Compound & Space group & System & Functional & Remark & Dipolar hyperfine constant T(¹⁸³W) (A∥ = A$_{iso}$ + 2T) [MHz] \\
\hline
ordered Hf$_{0.5}$Zr$_{0.5}$O$_{2}$ & Pc, No. 7 & defect pair of F on the O site and W on the Hf site, polar orthorhombic phase, Hf and Zr in alternate (001) planes, charge +1, spin 1, on the O site with 2 Hf and 1 Zr at a mean 2.11 Å, about C1 symmetry, nucleus: W with 6 O at 2.02 to 2.22 Å and 1 F at 2.14 Å, part of the defect and with the most spin & r2SCAN on HSE06 geometries & transition-metal guests' couplings missed their lab check; the orbital term is left out, and may be large; the isotropic part lacks core polarization; in a test radical the isotropic part was over 25% off the all-electron value & 8.33 \\